First-principles data

With r²SCAN, we obtain for Hf3Zr4P8 [C2/m] a 5d-projected electron count per Hf site in the occupied bands of 3.0, a 4d-projected electron count per Zr site in the occupied bands of 3.0, a 3p-projected electron count per P site in the occupied bands of 3.8 and a mean energy of the filled phosphorus 3p states measured from the Fermi level of -3.70 eV.

Calculations on the Nb-Pd-Pt compound Nb2Pd9Pt [P4/mmm] with r²SCAN yield a 4d-projected electron count per Nb site in the occupied bands of 3.9, a mean energy of the filled niobium 4d states measured from the Fermi level of -3.55 eV, a 4d-projected electron count per Pd site in the occupied bands of 9.2, a mean energy of the filled palladium 4d states measured from the Fermi level of -3.47 eV, a 5d-projected electron count per Pt site in the occupied bands of 9.1 and a mean energy of the filled platinum 5d states measured from the Fermi level of -2.39 eV.

Calculations on the Ni-Pt compound NiPt2 [P-3m1] with r²SCAN yield a 3d-projected electron count per Ni site in the occupied bands of 8.6, a mean energy of the filled nickel 3d states measured from the Fermi level of -2.61 eV, a 5d-projected electron count per Pt site in the occupied bands of 9.0 and a mean energy of the filled platinum 5d states measured from the Fermi level of -3.64 eV.

With r²SCAN, we obtain for the Zr-Ti-Nb compound ZrTiNb3 [Cmcm] a 4d-projected electron count per Zr site in the occupied bands of 3.1, a mean energy of the filled zirconium 4d states measured from the Fermi level of -1.57 eV, a 3d-projected electron count per Ti site in the occupied bands of 2.8, a mean energy of the filled titanium 3d states measured from the Fermi level of -1.23 eV, a 4d-projected electron count per Nb site in the occupied bands of 4.3 and a mean energy of the filled niobium 4d states measured from the Fermi level of -1.55 eV.

With r²SCAN+rVV10, we obtain for C12H14Cl2N2O2 [C2/c] a 2p-projected electron count per C site in the occupied bands of 2.7, an occupied C 2p band centre relative to the VBM of -4.80 eV, a 1s-projected electron count per H site in the occupied bands of 0.7, an occupied H 1s band centre relative to the VBM of -5.72 eV, a 2p-projected electron count per O site in the occupied bands of 4.7 and an occupied O 2p band centre relative to the VBM of -2.89 eV.

Calculations on C12H36Cl2MoP4 [I-42m] with r²SCAN+rVV10 yield a 3p-projected electron count per Cl site in the occupied bands of 5.6 and an occupied Cl 3p band centre relative to the VBM of -3.40 eV.

With r²SCAN, we obtain for Sr2NiPd4Ga3 [P-4m2] a 3d-projected electron count per Ni site in the occupied bands of 9.0, a mean energy of the filled nickel 3d states measured from the Fermi level of -1.09 eV, a 4d-projected electron count per Pd site in the occupied bands of 9.4, a mean energy of the filled palladium 4d states measured from the Fermi level of -3.43 eV, a 4s-projected electron count per Ga site in the occupied bands of 1.4 and a mean energy of the filled gallium 4s states measured from the Fermi level of -6.58 eV.

Calculations on BaH2SiP4O14 [P-1] with r²SCAN yield a 3p-projected electron count per P site in the occupied bands of 1.1, an occupied P 3p band centre relative to the VBM of -5.45 eV, a 2p-projected electron count per O site in the occupied bands of 5.1 and an occupied O 2p band centre relative to the VBM of -2.83 eV.

With r²SCAN+rVV10, we obtain for C32H32N2O3 [C2] a 2p-projected electron count per C site in the occupied bands of 2.9, an occupied C 2p band centre relative to the VBM of -4.88 eV, a 1s-projected electron count per H site in the occupied bands of 0.6, an occupied H 1s band centre relative to the VBM of -6.15 eV, a 2p-projected electron count per O site in the occupied bands of 4.8 and an occupied O 2p band centre relative to the VBM of -5.34 eV.

Calculations on the Pd-Cu-Ag compound Pd7Cu2Ag3 [Fmmm] with r²SCAN yield a 4d-projected electron count per Pd site in the occupied bands of 9.4, a mean energy of the filled palladium 4d states measured from the Fermi level of -2.25 eV, a 3d-projected electron count per Cu site in the occupied bands of 9.8, a mean energy of the filled copper 3d states measured from the Fermi level of -1.97 eV, a 4d-projected electron count per Ag site in the occupied bands of 9.8 and a mean energy of the filled silver 4d states measured from the Fermi level of -4.40 eV.

With r²SCAN+rVV10, we obtain for Cs3La2YSe6 (cesium lanthanum yttrium selenide) [C2/m] a 4p-projected electron count per Se site in the occupied bands of 4.9 and an occupied Se 4p band centre relative to the VBM of -1.13 eV.

With r²SCAN+rVV10, we obtain for K2PuSe3 (potassium plutonium selenide) [C2/m] a 3p-projected electron count per K site in the occupied bands of 6.0, an occupied K 3p band centre relative to the VBM of -13.08 eV, a 6d-projected electron count per Pu site in the occupied bands of 2.4, a 5f-projected electron count per Pu site in the occupied bands of 5.1, an occupied Pu 5f band centre relative to the VBM of -1.22 eV and a 4p-projected electron count per Se site in the occupied bands of 4.7.

With r²SCAN, we obtain for the Sr-Au-Zn compound Sr3AuZn3 [C2/m] a 5d-projected electron count per Au site in the occupied bands of 9.8, a mean energy of the filled gold 5d states measured from the Fermi level of -4.78 eV, a 3d-projected electron count per Zn site in the occupied bands of 10 and a mean energy of the filled zinc 3d states measured from the Fermi level of -7.41 eV.

With r²SCAN, we obtain for La4AgN2 (lanthanum silver nitride) [Cmcm] a 5d-projected electron count per La site in the occupied bands of 1.9, a mean energy of the filled lanthanum 5d states measured from the Fermi level of -1.81 eV, a 4f-projected electron count per La site in the occupied bands of 0.2, a mean energy of the filled lanthanum 4f states measured from the Fermi level of -1.95 eV, a 4d-projected electron count per Ag site in the occupied bands of 9.7 and a mean energy of the filled silver 4d states measured from the Fermi level of -5.21 eV.

With r²SCAN, we obtain for monoclinic RbYW2O8 a 2p-projected electron count per O site in the occupied bands of 4.9 and an occupied O 2p band centre relative to the VBM of -1.99 eV.

With r²SCAN, we obtain for Tl2Pt5S6 (thallium platinum sulfide) [P21/c] a 6s-projected electron count per Tl site in the occupied bands of 1.9, an occupied Tl 6s band centre relative to the VBM of -4.54 eV, a 6p-projected electron count per Tl site in the occupied bands of 1.1, a 5d-projected electron count per Pt site in the occupied bands of 8.6, an occupied Pt 5d band centre relative to the VBM of -2.79 eV and a 3p-projected electron count per S site in the occupied bands of 4.4.